First-principles data

Calculations on MgZn4S5 (space group Cmc2_1, no. 36) with DFT (r2SCAN) yield a mass per unit volume of 3.67 g/cm³, a formation energy with respect to competing phases of 13 meV per atom and a cohesive energy Ec of 3.35 eV atom⁻¹.

With DFT (r2SCAN), we obtain for bcc W a mass per unit volume of 19.19 g/cm³, a formation energy with respect to competing phases of -1 meV per atom, a cohesive energy Ec of 7.97 eV atom⁻¹ and an electronic DOS g(EF) of 0.38 per eV per atom. When it is measured, the density is 19.3 g/cm³ (cubic) and the cohesive energy is 203 kcal/mol (heat of sublimation).

Calculations on BeGa2O4 (space group Pnma, no. 62) with r2SCAN+U yield a mass per unit volume of 5.59 g/cm³ and a formation energy with respect to competing phases of 7 meV per atom.

With r2SCAN+D4, we obtain for ZrBr (space group R-3m, no. 166) a mass per unit volume of 5.57 g/cm³, a formation energy with respect to competing phases of -47 meV per atom and an electronic DOS g(EF) of 0.15 per eV per atom.